[TM] Ag5Cu3 [Cm], neutral Ag vacancy (site 2 of 4), 32-atom cell, Cu-rich (remark: doubtful: it includes the strain energy of another functional's geometry): formation energy = 1.54 eV
[LDA] Mo₆Ti [Fmmm], (010) surface plane, 11.1 Å thick (remark: doubtful: it includes the strain energy of another functional's geometry): surface energy = 3.19 J/m²
[r2SCAN] high-temperature Ru₂Ge₃: lattice constant a = 5.736 Å, lattice constant c = 9.278 Å; vs expt.: a = 5.709 Å (tetragonal Ru2Si3 type, x-ray diffraction)
[PET-OMAD-S (machine-learned potential)] Zn₆RuCa₂ [P3̄m1]: bulk modulus = 71 GPa
[SevenNet-l3i5 (machine-learned potential)] Cu₉Ag [P4/mmm]: volume = 12.5 Å³ per atom
[r2SCAN] Sc2RuCo [P4/mmm], Ni substituting for Co, 1 in 8: lattice constant a = 3.161 Å, lattice constant c = 6.266 Å, mean distance from the doped site to its 8 nearest neighbours = 2.740 Å, change in volume per atom = 0.271 %
[rVV10] Hg₂MgS₃ [Imm2], Ga-for-Hg substitution, on 1 of 10 sublattice sites (remark: doubtful: it includes the strain energy of another functional's geometry): substitution energy = -0.94 eV
[r2SCAN] Li14P2N6O3 [P-3], neutral N vacancy, 25-atom cell, from the pure elements: formation energy = 4.71 eV
[PET-OMat-S (machine-learned potential)] PbTe₂ [Pnnm]: formation energy = -0.21 eV per atom
[HSE06] RhLaMgSi₂ [I4̄m2], Ge-for-Si substitution, on 1 of 10 sublattice sites: substitution energy = -0.01 eV
[LDA] NiCo₄Si₁₀ [I4/mmm]: density of states within about 0.4 eV of the Fermi level = 0.296 states/eV per atom
[HSE06] Al₉Ni₂Ba [P6/mmm], Fe-for-Al substitution (2-fold site), on 1 of 18 sublattice sites: density of states within about 0.4 eV of the Fermi level = 0.235 states/eV per atom, spin polarisation near the Fermi level = -5.40 %, net spin moment of the cell = 3.118 μB, largest spin moment on one atom = 2.884 μB